Calculated properties

RhNiIO$_6$ [#163] / r2SCAN / maximum sphere-projected spin moment 1.67 μ_B / average spin splitting within 1 eV below the valence band maximum 0.013 eV / mean spin-splitting energy over the first 1 eV of the unoccupied bands 0.024 eV / energy of the lowest competing magnetic order relative to the lowest altermagnetic order 5.3 meV per magnetic atom
Sr2Ag(BO3)2 [C2/m] / r2SCAN / maximum sphere-projected spin moment 0.32 μ_B
AlMnLa$_2$S$_6$ [#14] / r2SCAN / maximum sphere-projected spin moment 3.67 μ_B / energy of the lowest competing magnetic order relative to the lowest altermagnetic order -8.6 meV per magnetic atom
IrAg$_2$Ca$_2$O$_6$ [#12] / r2SCAN / maximum sphere-projected spin moment 1.10 μ_B
PtNi$_4$V$_3$ [#139] / r2SCAN / maximum sphere-projected spin moment 0.92 μ_B
IrRhCaO$_6$ [#163] / r2SCAN / maximum sphere-projected spin moment 0.86 μ_B
YTiCo2 [P4/mmm] / r2SCAN / maximum sphere-projected spin moment 1.38 μ_B
Fe2RuI8 [C2/m] / r2SCAN+U+rVV10 / maximum sphere-projected spin moment 3.70 μ_B
ordered CoSb$_{0.75}$As$_{0.25}$ [#25] / r2SCAN / maximum sphere-projected spin moment 0.97 μ_B / energy of the lowest competing magnetic order relative to the lowest altermagnetic order -3.5 meV per magnetic atom
CuKPO$_4$ [#64] / r2SCAN+U / maximum sphere-projected spin moment 0.69 μ_B / average spin splitting within 1 eV below the valence band maximum 0.035 eV / mean spin-splitting energy over the first 1 eV of the unoccupied bands 0.026 eV / energy of the lowest competing magnetic order relative to the lowest altermagnetic order 0.0 meV per magnetic atom
FeTeO$_3$F [#14] / r2SCAN+U / maximum sphere-projected spin moment 3.99 μ_B / energy of the lowest competing magnetic order relative to the lowest altermagnetic order -9.1 meV per magnetic atom
Co$_2$HfMg [#123] / r2SCAN / maximum sphere-projected spin moment 1.26 μ_B
ZnNi3(P2O7)2 [P21/c] / r2SCAN+U / maximum sphere-projected spin moment 1.73 μ_B / average spin splitting within 1 eV below the valence band maximum 0.015 eV / mean spin-splitting energy over the first 1 eV of the unoccupied bands 0.006 eV / energy of the lowest competing magnetic order relative to the lowest altermagnetic order 0.4 meV per magnetic atom
NiSr$_2$N$_2$ [#139] / r2SCAN / maximum sphere-projected spin moment 1.06 μ_B
VGaBr$_4$ [#12] / r2SCAN+U+rVV10 / maximum sphere-projected spin moment 2.52 μ_B / energy of the lowest competing magnetic order relative to the lowest altermagnetic order -112 meV per magnetic atom
VBiTlI$_6$ [#149] / r2SCAN+U+rVV10 / maximum sphere-projected spin moment 2.69 μ_B
MgAgSrF$_6$ [#102] / r2SCAN / maximum sphere-projected spin moment 0.59 μ_B / energy of the lowest competing magnetic order relative to the lowest altermagnetic order -3.8 meV per magnetic atom
IrPtO$_4$ [#65] / r2SCAN / maximum sphere-projected spin moment 0.38 μ_B
Mn$_4$YB$_4$ [#13] / r2SCAN / maximum sphere-projected spin moment 2.16 μ_B / average spin splitting within 1 eV below the valence band maximum 0.050 eV / mean spin-splitting energy over the first 1 eV of the unoccupied bands 0.059 eV / maximal spin polarization P of the charge current 32 %
ReLiNaCl$_6$ [#163] / r2SCAN / maximum sphere-projected spin moment 1.83 μ_B
EuNi2Ga3 [Cmcm] / r2SCAN / maximum sphere-projected spin moment 6.81 μ_B
Ni5(SeO3)4Br2 [P-1] / r2SCAN+U / maximum sphere-projected spin moment 1.69 μ_B
CaFe$_3$Si$_2$O$_9$H [#14] / r2SCAN+U / maximum sphere-projected spin moment 3.94 μ_B / energy of the lowest competing magnetic order relative to the lowest altermagnetic order -3.7 meV per magnetic atom
GdAt$_3$ [#148] / r2SCAN+rVV10 / maximum sphere-projected spin moment 7.03 μ_B
Co$_3$Mg$_2$Si [#166] / r2SCAN / maximum sphere-projected spin moment 1.58 μ_B
VMg$_5$O$_6$ [#12] / r2SCAN+U / maximum sphere-projected spin moment 2.24 μ_B
SnZn$_2$Rh$_4$Mn [#123] / r2SCAN / maximum sphere-projected spin moment 3.95 μ_B
PaK$_2$Te$_3$ [#12] / r2SCAN+rVV10 / maximum sphere-projected spin moment 1.07 μ_B
IrFe$_3$Hf$_2$ [#194] / r2SCAN / maximum sphere-projected spin moment 2.44 μ_B / energy of the lowest competing magnetic order relative to the lowest altermagnetic order -253 meV per magnetic atom
CoFeBrCl4 [C2/m] / r2SCAN+U+rVV10 / maximum sphere-projected spin moment 3.82 μ_B
Ir$_5$CrMo$_2$ [#38] / r2SCAN / maximum sphere-projected spin moment 2.17 μ_B
CrF$_3$ [#227] / r2SCAN+U / maximum sphere-projected spin moment 2.40 μ_B; vs expt.: CrF3 (rhombohedral VF3 type, R-3c): ordered moment = 3 μB (for Cr, neutron diffraction)